Computed values

We ran PBE on FePtNi2 (P-6m2) (-2.4% uniaxial strain along [1-100]) and found that its mean strain normal to the load axis is 0.737 %.
We ran PBEsol on NbLiS₃ (No. 148) (-0.75% uniaxial strain along [1-100]) and found that its mean strain normal to the load axis is 0.210 %.
When hexagonal germanium dioxide (+1.5% uniaxial strain along [1-100]) is calculated with PBEsol, the mean strain normal to the load axis is -0.378 %.
When MoWS₂Se₂ (No. 156) (+1% uniaxial strain along [11-20]) is calculated with PBE+D3(BJ), the mean strain normal to the load axis is -0.175 %.
We ran PBE on WSiC₂ (No. 186) (-3% uniaxial strain along [11-20]) and found that its mean strain normal to the load axis is 0.697 %.
When Al₂CoIr (No. 123) (+2% uniaxial strain along [110]) is calculated with PBEsol, the mean strain normal to the load axis is -0.448 %.
When delta3-molybdenum mononitride (-1.5% uniaxial strain along [0001]) is calculated with PBEsol, the mean strain normal to the load axis is 0.496 %.
We ran PBE+D3(BJ) on MoAsI (R3m) (-1% uniaxial strain along [1-100]) and found that its mean strain normal to the load axis is 0.224 %.
We ran rev-vdW-DF2 on Sc2Ge2Te5 (P-3m1) (-1.2% uniaxial strain along [0001]) and found that its mean strain normal to the load axis is 0.249 %.
We ran PBE on ScMn6Ge6 (P6/mmm) (+3% uniaxial strain along [1-100]) and found that its mean strain normal to the load axis is -0.561 %.
We ran PBE on NiHI (No. 194) (-0.75% uniaxial strain along [0001]) and found that its mean strain normal to the load axis is 0.100 %.
When ZrMoN2 (P-3m1) (-2% uniaxial strain along [0001]) is calculated with PBEsol, the mean strain normal to the load axis is 0.612 %.